Simulation summary

Sc2AlSi2 in Immm; MACE-MPA-0 (machine-learned potential); lowest zone-center optical phonon frequency (negative if imaginary) 143.8 cm^-1